We ran r²SCAN+rVV10 on monoclinic As2C4F18N2Zn [No. 14] and found that its intralayer electron effective mass is 1.4 mₑ, its electron DOS mass mde is 2.9 mₑ, its effective density of states in the conduction band at 300 K is 1.3e+20 per cm³, its gap to the next-higher conduction band is 0.09 eV, its mh is 20 mₑ and its hole mass mh along the layers is 14 mₑ. We ran r²SCAN+rVV10 on C16H16N2O10Zn [P1] and found that its intralayer electron effective mass is 3.1 mₑ, its electron DOS mass mde is 2.9 mₑ, its effective density of states in the conduction band at 300 K is 1.2e+20 per cm³, its gap to the next-higher conduction band is 0.34 eV, its mh is 19 mₑ and its hole mass mh along the layers is 16 mₑ. When monoclinic calcium lead bromide CaPbBr4 [No. 12] is calculated with r²SCAN+rVV10, the intralayer electron effective mass is 0.48 mₑ, the electron DOS mass mde is 0.87 mₑ, the effective density of states in the conduction band at 300 K is 2e+19 per cm³, the gap to the next-higher conduction band is 0.88 eV, the mh is 0.95 mₑ and the hole mass mh along the layers is 0.81 mₑ. When Fr2LiAlAs2 [Ibam] is calculated with r²SCAN+rVV10, the intralayer electron effective mass is 0.16 mₑ, the electron DOS mass mde is 0.17 mₑ, the effective density of states in the conduction band at 300 K is 1.8e+18 per cm³, the gap to the next-higher conduction band is 0.22 eV, the mh is 2.3 mₑ and the hole mass mh along the layers is 1.6 mₑ. We ran r²SCAN+rVV10 on orthorhombic AsSeSi [No. 52] and found that its intralayer electron effective mass is 0.81 mₑ, its electron DOS mass mde is 2.8 mₑ, its effective density of states in the conduction band at 300 K is 1.2e+20 per cm³, its gap to the next-higher conduction band is 0.00 eV, its mh is 1.6 mₑ and its hole mass mh along the layers is 1.7 mₑ. We ran r²SCAN+rVV10 on SiS2 [P21/c] and found that its intralayer electron effective mass is 0.49 mₑ, its electron DOS mass mde is 2.2 mₑ, its effective density of states in the conduction band at 300 K is 7.9e+19 per cm³, its gap to the next-higher conduction band is 0.00 eV, its mh is 2.6 mₑ and its hole mass mh along the layers is 1.8 mₑ. When monoclinic rhodium iodide RhI3 [No. 12] is calculated with r²SCAN+rVV10, the intralayer electron effective mass is 2.3 mₑ, the electron DOS mass mde is 3.4 mₑ, the effective density of states in the conduction band at 300 K is 1.6e+20 per cm³, the gap to the next-higher conduction band is 0.07 eV, the mh is 3.3 mₑ and the hole mass mh along the layers is 4.0 mₑ. We ran r²SCAN+rVV10 on triclinic C18H18AuN6NaO2S6 [No. 2] and found that its intralayer electron effective mass is 7.1 mₑ, its electron DOS mass mde is 11 mₑ, its effective density of states in the conduction band at 300 K is 8.8e+20 per cm³, its gap to the next-higher conduction band is 0.04 eV, its mh is 1.6 mₑ and its hole mass mh along the layers is 1.1 mₑ. We ran r²SCAN+rVV10 on Fe4Te3Se [P1] and found that its intralayer electron effective mass is 3.2 mₑ, its electron DOS mass mde is 5.3 mₑ, its effective density of states in the conduction band at 300 K is 3e+20 per cm³, its E(next same-spin CB) − E(lowest CB) is 0.03 eV, its mh is 5.9 mₑ and its hole mass mh along the layers is 4.1 mₑ. We ran r²SCAN+U+rVV10 on orthorhombic Br2CrO2Sc [No. 25] and found that its intralayer electron effective mass is 1.4 mₑ, its electron DOS mass mde is 1.9 mₑ, its effective density of states in the conduction band at 300 K is 6.7e+19 per cm³, its E(next same-spin CB) − E(lowest CB) is 0.37 eV, its absolute energy difference between the majority- and minority-spin conduction band edges is 1.26 eV and its mh is 1.3 mₑ. We ran r²SCAN+rVV10 on Mg2BiBr [Cmcm] and found that its intralayer electron effective mass is 0.13 mₑ, its electron DOS mass mde is 0.16 mₑ, its effective density of states in the conduction band at 300 K is 1.7e+18 per cm³, its gap to the next-higher conduction band is 0.36 eV, its mh is 0.26 mₑ and its hole mass mh along the layers is 0.18 mₑ. When triclinic Na5P3O10·6H2O [No. 2] is calculated with r²SCAN+rVV10, the intralayer electron effective mass is 0.54 mₑ, the electron DOS mass mde is 0.54 mₑ, the effective density of states in the conduction band at 300 K is 9.9e+18 per cm³, the gap to the next-higher conduction band is 1.41 eV, the valence-band density-of-states effective mass is 25 mₑ and the valence-band effective DOS at 300 K is 3e+21 per cm³. When NaLiPbSe2 [C2/m] is calculated with r²SCAN+rVV10, the intralayer electron effective mass is 0.22 mₑ, the electron DOS mass mde is 0.31 mₑ, the effective density of states in the conduction band at 300 K is 4.3e+18 per cm³, the gap to the next-higher conduction band is 0.47 eV, the mh is 1.3 mₑ and the hole mass mh along the layers is 1.3 mₑ. When triclinic C12H8Ag3N3O7 [No. 2] is calculated with r²SCAN+rVV10, the intralayer electron effective mass is 4.3 mₑ, the electron DOS mass mde is 3.9 mₑ, the effective density of states in the conduction band at 300 K is 1.9e+20 per cm³, the gap to the next-higher conduction band is 0.14 eV, the mh is 13 mₑ and the hole mass mh along the layers is 14 mₑ. When monoclinic lead indium neptunium chloride PbIn2NpCl8 [No. 10] is calculated with r²SCAN+rVV10, the intralayer electron effective mass is 10 mₑ, the electron DOS mass mde is 5.6 mₑ, the effective density of states in the conduction band at 300 K is 3.4e+20 per cm³, the E(next same-spin CB) − E(lowest CB) is 0.00 eV, the absolute energy difference between the majority- and minority-spin conduction band edges is 0.64 eV and the mh is 2.3 mₑ. When C7H3NO4Pb [P21/c] is calculated with r²SCAN+rVV10, the intralayer electron effective mass is 4.0 mₑ, the electron DOS mass mde is 8.2 mₑ, the effective density of states in the conduction band at 300 K is 5.9e+20 per cm³, the gap to the next-higher conduction band is 0.00 eV, the mh is 6.4 mₑ and the hole mass mh along the layers is 5.8 mₑ.